First-principles data

## Rb₂Pt₄SeS₅ [Cm]
HSE06 results
excess enthalpy over a mechanical mixture of R3̄m RbPt₂Se₃ and R3̄m RbPt₂S₃: 2.782 meV per atom